Computed values

[r²SCAN] Gd₂Mn₃Cu₉P₇ (space group P-6): imaginary part of the dielectric constant due to interband transitions at 0.5 eV = 12, imaginary part of the dielectric constant due to interband transitions at 0.75 eV = 12, imaginary part of the dielectric constant due to interband transitions at 1 eV = 17, imaginary part of the dielectric constant due to interband transitions at 1.25 eV = 20, imaginary part of the dielectric constant due to interband transitions at 1.5 eV = 24, imaginary part of the dielectric constant due to interband transitions at 2 eV = 21
[r²SCAN] La-123 (La-123): Ba 5p orbital occupancy per atom = 5.9, barium 5p band centre (filled states only, Fermi level at zero) = -10.84 eV, La 5d orbital occupancy per atom = 1.2, lanthanum 5d band centre (filled states only, Fermi level at zero) = -3.25 eV, La 4f orbital occupancy per atom = 0.3, lanthanum 4f band centre (filled states only, Fermi level at zero) = -2.00 eV